* adsorbed CH₃CH₂C(O)CHCCHC on Ir(211): RPBE//rev-vdW-DF2 (remark: the same calculation in rev-vdW-DF2 missed its lab check) formation energy (against CH4(g), H2O(g) and H2(g)) 8.15 eV
* gas-phase dissociative electron attachment e⁻ + Rh(acac)(C2H4) → Rh(C2H4)⁻ + acac, acac: acetylacetonato: B2GP-PLYP-D3(BJ)//ωB97X-D3(BJ) (remark: not checked against measurements) thermochemical threshold energy at 0 K 3.26 eV
* single Ag atom on suspended h-BN monolayer with a tetravacancy centred on one N whose 6 edge atoms are substituted by O, adsorbed state, 68-atom supercell of the sheet: HSE06+rVV10 on r2SCAN+rVV10 geometries highest filled level relative to the vacuum (on the atom's side) -3.60 eV, lowest empty level relative to the vacuum (on the atom's side) -2.07 eV
* amorphous InGaZnO₄ quenched at 270 K/ps, Ga atom (neighbours O at 1.80, 1.82 and 1.83 Å; nearest metal Zn at 3.11 Å; 1.75 Å from the defect) with the most spin in its sphere at an O vacancy (charge +1; the missing O was bonded to 1 In, 1 Ga and 2 Zn; nearest metals Ga at 1.8 Å, Zn at 2.1 Å, In at 2.3 Å, Zn at 2.7 Å and Ga at 3.5 Å): HSE06 on r2SCAN geometries (remark: not checked against measurements; a learned potential made the glass; it may ionize in a larger cell; this method's Ga and In couplings were 30 to 70% too small in two measured radicals; the isotropic part lacks core polarization; this form is never the stable one in HSE06) isotropic ⁶⁹Ga hyperfine coupling 1046 MHz, principal ⁶⁹Ga hyperfine value (smallest in size) 997 MHz, principal ⁶⁹Ga hyperfine value (middle in size) 998 MHz, principal ⁶⁹Ga hyperfine value (largest in size) 1143 MHz
* SiF4 adsorbed on chlorinated rutile TiO2(110), with 2.6 terminal Cl and 2.6 bridging Cl per nm², coverage 0.87 per nm², intact: ωB97M-V//r2SCAN+rVV10 (remark: not checked against measurements; depends on the slab's thickness; at best metastable, as a reacted form is lower in r2SCAN+rVV10) adsorption energy (negative if bound) -0.77 eV
* gas-phase reaction MoOCl4 → MoOCl3 + Cl: PBE0-D3(BJ) Mo-Cl distance to the leaving ligand in the reactant 2.279 Å, total Wiberg-Mayer bond order to the leaving ligand 0.87, relaxed force constant of the bond that breaks 211 N/m, Bader charge on the leaving ligand in the reactant -0.44 e, electronic dissociation energy to unrelaxed fragments 283 kJ/mol
* Au4/Mo(110), energetically best arrangement flat on the substrate: r2SCAN+rVV10 shortest Au-Au distance within the cluster 2.84 Å, shortest distance to a surface Mo atom 2.66 Å, net Bader charge on the cluster -2.01 e, net Hirshfeld spin moment on the cluster 0.0 μB, adhesion energy against the free cluster frozen in this shape (positive if bound) 11.41 eV
* hcp Ru (112̄1)[11̄00] symmetrical tilt grain boundary containing Ti, Ru-site substitution, solute areal density 2.39 nm⁻²: r²SCAN shortest Ti-Ru distance 2.50 Å, Bader charge of the Ti solute 1.45 e, expansion normal to the boundary, relative to the clean one 0.01 Å
* H-terminated Si(001)-(2×1) under −1.5% in-plane strain, reaction PH3(g) + H* → PH2* + H2(g) (exchange with a surface group; the two bonds swap partners) at a surface Si atom, slab model with a 2.29 nm² lateral cell: RPBE//r2SCAN+rVV10 (remark: not checked against measurements) activation barrier (from the adsorbed state) 2.09 eV, transition-state energy (relative to the separated reactants) 2.31 eV, reverse barrier (from the adsorbed products) 2.36 eV, overall barrier (largest rise from any state to a later one, desorption included) 2.31 eV
* amorphous Ga-Zn mixed oxide with a molar Ga-to-Zn ratio of 1:5, O atom (bonded to 1 Ga and 2 Zn; 2.72 Å from the defect) at an O vacancy holding one H (charge -1; as H on metal; the missing O was bonded to 4 Zn; nearest metals Zn at 1.7 Å, Zn at 2.1 Å, Zn at 2.2 Å, Zn at 2.7 Å and Ga at 3.1 Å): r²SCAN (remark: not checked against measurements; a learned potential made the glass; it may ionize in a larger cell; metals trap two of the electrons, and in HSE06 such forms are almost never as stable as charge +1; without the cell's charged background, about 0.2 eV higher per unit of positive charge; with the core hole its sign may differ) initial-state O 1s binding-energy shift (relative to its element's mean in the defect-free film) -0.43 eV, initial-state O 1s binding-energy shift (relative to the same atom without the defect) -0.30 eV
* sinoite (Si₂N₂O), B_Si–P_Si pair, charge 0, atom: B with 3 N at 1.48 to 1.49 Å, part of the defect: r2SCAN ΔSCF (remark: such values missed their lab check, which had only other elements) core-level B 1s binding-energy shift (relative to B on Si's site at charge -1) 0.30 eV, initial-state part of the B 1s shift (relative to B on Si's site at charge -1) 0.45 eV, final-state (screening) part of the B 1s shift (relative to B on Si's site at charge -1) -0.15 eV
* reaction Ru(CO)* → Ru* + CO* on Ru/Si-terminated CsCl-type RuSi(110): optB88-vdW//rev-vdW-DF2 (remark: this method puts whole depositions too far uphill) reaction energy (each species adsorbed separately) 0.26 eV
* amorphous In-Ga-Zn oxide (In:Ga:Zn = 3:1:2), O atom (bonded to 3 In and 1 Zn; 3.10 Å from the defect) at an O vacancy holding one H (charge +1; as H on metal; the missing O was bonded to 2 In, 1 Ga and 1 Zn; nearest metals In at 2.0 Å, In at 2.2 Å, Ga at 2.3 Å, Zn at 2.9 Å and Ga at 3.3 Å): HSE06 on r2SCAN geometries (remark: such values missed their lab check; a learned potential made the glass) quadrupole coupling C_Q of ¹⁷O 2.74 MHz
* a-SiO₂ with OH coverage of 4.1 nm⁻², C atom (in a molecule with no bond to the surface; bonded to 2 H, N and C) of intact adsorbed (3-aminopropyl)triethoxysilane, surface coverage 0.69 nm⁻²: PBEsol ΔSCF on r2SCAN+rVV10 geometries (remark: its lab check passed, but had no case like this; one small patch, and a learned potential made the glass; the surface is metastable, as it has a lower form) core-level C 1s binding energy (from the vacuum level of the adsorbate-free surface, calibrated to one measured line) 291.36 eV
* bare monoclinic HfO2(-111), ordered monolayer of the thiol C7H8S (R-SH → RS* + H*, R = benzyl, H* on a surface anion): rev-vdW-DF2 (remark: this kind of calculation missed its lab check; at one density or more, protons moved, so the layer isn't quite the equation's product) packing density with the lowest energy per molecule (out of 2.29 and 4.58) 2.29 molecules/nm²
* Rh(CH2CHCHCH2)Cp adsorbed on Rh(211) precovered with 11.2 H per nm², 1.78 nm² cell: rev-vdW-DF2 net Bader charge on the adsorbate -0.02 e, work function change on adsorption -1.07 eV, highest harmonic wavenumber of the adsorbate 3131 cm-1
* second intermediate minimum on the reaction path for Si–N bond rupture by H2O with H₃PO₄ assistance in the water-solvated SiN_x model cluster SiF₃-NH₂, 3 further explicit waters, etchant at 1 mol/L, associative path; at this point: adduct: ωB97M-V/SMD//B3LYP-D4 Si-N Wiberg bond order (bond to the leaving group) 0.46, intrinsic atomic orbital charge on the central Si 2.02 e, intrinsic atomic orbital charge on the leaving N -0.78 e, Si-O Wiberg bond order (new bond) 0.71
* the gas-phase ion-pair formation e⁻ + 2-C5F8 → C2F5⁺ + CF3CC⁻ + e⁻, parent molecule: octafluoro-2-pentyne: ωB97M-V//ωB97X-D3(BJ) (remark: not checked against measurements) thermochemical threshold energy at 0 K 10.33 eV
* Si–O bond cleavage in the silicon oxynitride cluster model Si(NH₂)₃-OSiH₃ by OH⁻ in aqueous solution, 3 extra explicit H2O, [etchant] = 1 M, associative pathway: LC-ωPBE-D3(BJ)/SMD//B3LYP-D4 (remark: this method missed its lab check; the change with temperature is unreliable) log10 of the Eyring rate per bond in s⁻¹ (80 °C, 1 mol/L of etchant) 0.4
* Au (Fm3̄m, cubic), tensile axis ∥ [111], all other σ_ij = 0: r²SCAN (remark: past the first instability in r2SCAN) strain energy (at 18.8% tensile strain) 99.0 meV/atom, strain energy (at 20% tensile strain) 107.9 meV/atom
* bare RuAl (110) substrate, C atom (bonded to H and 2 C, and to Ru of the surface; one of 2 alike) of intact adsorbed CoCp2, surface coverage 1.00 nm⁻²: PBEsol ΔSCF on r2SCAN+rVV10 geometries (remark: its lab check passed, but had no case like this; partly dissociated, with a bond stretched by over 18%; at best metastable, as a reacted form is lower) core-level C 1s binding energy (from the Fermi level, calibrated to one measured line) 284.08 eV
* Ag_Si substitutional defect at the Σ11 (113) symmetric [11̄0]-tilt grain boundary in fluorite CoSi₂, area per solute atom of 0.94 nm²: RPBE (remark: not checked against measurements) segregation energy from a substitutional site in bulk CoSi2 (negative if bound) (most stable site) -1.34 eV
* Pt in place of one Co atom 3.0 Å below the Co/Si-terminated CoSi(100) surface: r2SCAN+rVV10 on rescaled rev-vdW-DF2 geometries (remark: the same calculation in rev-vdW-DF2 missed its lab check on pure metals; the slab may have a lower magnetic state; the clean slab may be magnetic) substitution energy (Pt taken from solid Pt, Co returned to ferromagnetic solid Co) 0.37 eV
* ZnS (F4̄3m, cubic), Shockley partial with its Burgers vector at 90° to the dislocation line, Burgers vector b = 1/6⟨112⟩, ξ = ⟨110⟩, glide on (111), lowest-energy core configuration among those tried, dipole supercell, d_core–core = 18 Å: r²SCAN (remark: not checked against measurements) smallest bond angle (at the Zn core) 90 degrees, largest bond angle (at the Zn core) 122 degrees, lowest change in an atom's Voronoi volume from the bulk (at the Zn core) -4.0 %, highest change in an atom's Voronoi volume from the bulk (at the Zn core) 14.1 %
* O vacancy with added N near the interface of orthorhombic Hf0.5Zr0.5O2(100) on amorphous SiO2, in o-Hf₀.₅Zr₀.₅O₂, 0.3 Å away from interface 1: HSE (remark: one site in one model; not checked against measurements) passivation reaction energy (negative if exothermic) exchanging atoms with N2 molecules (Fermi level at mid-gap of orthorhombic Hf0.5Zr0.5O2) 1.30 eV, passivation reaction energy (negative if exothermic) from NH3, releasing 3/2 H2 (Fermi level at mid-gap of orthorhombic Hf0.5Zr0.5O2) 2.41 eV
* Al_2 cluster on 1L-MoS₂, lowest-lying isomer found, unreacted with the support: HSE06+D3(BJ)//r2SCAN+rVV10 (remark: the same calculation in r2SCAN+rVV10 missed its lab check; the program warned about an electronic state) binding energy per atom against isolated adatoms (positive if bound) 0.06 eV, energy to detach one atom as an isolated adatom 0.11 eV
* first transition state in the aqueous oxidation of the In-P bond of In(OH)2(H2O)-PH2 (a cluster model of InP) by H2O2 with H3O⁺, 3 further explicit waters, etchant at 1 mol/L, its parts already together, multistep oxidation; at this point: P-O forms, O-O breaks and 2 H transfers: ωB97M-V/SMD//B3LYP-D4 (remark: probably too high, as this functional overestimates saddles with a long O-O bond) In-P Wiberg bond order (bond to the leaving group) 0.83, intrinsic atomic orbital charge on the central In 1.41 e, intrinsic atomic orbital charge on the leaving P -0.07 e
* a-Si₃N₄ surface bearing 4.3 NH₂ groups and 4.3 NH groups per nm², HfCl4 adsorbed on a full inhibitor layer of acetic acid (bound by AcOH + NH2* → C2H3O2* + NH3; 4.3 per nm²), 1.16 nm² of surface per supercell: transition-state theory on rev-vdW-DF2//r2SCAN+rVV10 (remark: not checked against measurements; one patch of a glass that a learned potential made; the slab has a lower form; with estimated vibrations) Arrhenius activation energy of molecular desorption (250 °C) 1.54 eV, log10 of the rate constant of molecular desorption in s⁻¹ (150 °C) -0.3, log10 of the rate constant of molecular desorption in s⁻¹ (250 °C) 3.2, log10 of the rate constant of molecular desorption in s⁻¹ (350 °C) 5.5
* AlCl₃* + CoCl₂* → AlCl₄* + CoCl* step on the (110) surface of CoAl with mixed Al/Co termination: harmonic transition-state theory on optB88-vdW//rev-vdW-DF2 (remark: the same calculation in rev-vdW-DF2 missed its lab check on barriers; only an estimate, as no saddle converged) log10 of the forward rate constant in s⁻¹ (200 °C, per site at unit coverages) 0.6, log10 of the forward rate constant in s⁻¹ (300 °C, per site at unit coverages) 2.7, log10 of the forward rate constant in s⁻¹ (400 °C, per site at unit coverages) 4.1
* α-Al₂O₃ (R3̄c, rhombohedral), C_Al center, charge +3, spin 1, about C1 symmetry, nucleus: C with 3 O at 1.29 to 1.30 Å, part of the defect, 2.84 Å from the atom with the most spin: HSE principal ¹³C hyperfine value (smallest in size) -0.41 MHz, principal ¹³C hyperfine value (middle in size) -0.88 MHz, principal ¹³C hyperfine value (largest in size) 0.99 MHz, core-polarization part of the isotropic ¹³C hyperfine coupling -0.11 MHz
* an isolated pair of neutral Pd and Xe atoms, lowest electronic state found, relative to the separate atoms: scalar-relativistic LDA (remark: not checked against measurements) interaction energy (1.4 Å apart) 44.28 eV, interaction energy (1.5 Å apart) 27.93 eV, interaction energy (1.6 Å apart) 17.31 eV, interaction energy (1.8 Å apart) 5.856 eV, interaction energy (2 Å apart) 1.125 eV, interaction energy (2.2 Å apart) -0.613 eV
* amorphous In-Ga-Zn oxide (In:Ga:Zn = 1:1:4), In atom (bonded to 6 O; 3.87 Å from the defect) at an O vacancy (charge 0; the missing O was bonded to 1 In and 3 Zn; nearest metals Zn at 1.5 Å, Zn at 1.7 Å, In at 1.9 Å, Zn at 2.5 Å and Zn at 3.6 Å): LAK on r2SCAN geometries (remark: such values missed their lab check, which had only other elements; a learned potential made the glass) quadrupole coupling C_Q of ¹¹⁵In 103 MHz